Calculated properties

formula, case, theory, remark, result
α-quartz SiO2(10-10) with 7.6 vicinal silanols per nm², "etch step (*O)3Si(OH) + H2O(g) → (*O)2Si(OH)2 + *OH (H2O breaking the Si-O back bond, with a neighbouring group of the surface as the proton's relay), 1.31 nm² cell", HSE06-D3(BJ)//r²SCAN+rVV10 with a CCSD(T) cluster correction, r2SCAN+rVV10 missed its lab check on barriers, ΔE‡ relative to the adsorbed reactants 2.80 eV; TS energy relative to isolated reactants 2.19 eV; reverse activation barrier 0.70 eV
Ga3≡N• dangling bond near the Al₂SiO₅/GaN(0001) interface, "1.1 Å into the GaN from interface 2, the N face, (000-1), of GaN against Al2SiO5, total charge +1, reaction: among the atoms of N-H + H on an anion, a step that breaks N-H and O-H and forms N-H and O-H", HISS, one path at one site in one model; the reactants have a lower arrangement; not checked against measurements, energy of the final state relative to the initial state 0.00 eV
reaction H₂O + GeH(GeH₃)(SiH₃)₂ → H₂ + Ge(OH)(GeH₃)(SiH₃)₂ in aqueous solution, "undissociated solutes at 1 mol L⁻¹ in pure water, no explicit solvent molecules", LC-ωPBE-D3(BJ)/SMD//B3LYP-D4, checked against only a few measurements, ΔrG(25 °C) 18.3 kJ mol⁻¹
InGaAs₂, "struck Ga lattice atom, CuAu-ordered zinc blende, PKA bonded to 4 As, 144-atom supercell, 0 K, recoil along [0.32 -1 -0.62], 23° from the nearest bond direction, impact parameter 1.0 Å to the As atom 2.3 Å ahead, single trajectory at E_PKA = 24.8 eV", RPBE on r²SCAN geometries, not checked against measurements, stored energy of the relaxed damage 5.01 eV